Simulation summary

[HSE06] 4H-silicon carbide, Ge-for-Si substitution neighboring interstitial H (Ge_Si–Hᵢ), 4H polytype, charge 0, spin 1/2, on the quasi-cubic site of Si, about Cs symmetry, nucleus: Si with 4 C at 1.89 to 1.91 Å and 1 H at 1.93 Å, 1.93 Å from the atom with the most spin (remark: this charge is never the stable one; the isotropic part lacks core polarization): ²⁹Si A-tensor principal component of least magnitude = -29.8 MHz, middle principal silicon-29 HFC value by magnitude = -31.8 MHz, largest-magnitude principal value of the ²⁹Si hyperfine tensor = -32.0 MHz